When TiAl3-type VPd3 (+2% equibiaxial strain in (001), other strain components zero) is calculated with optB88-vdW, the computed band gap is 0.00 eV.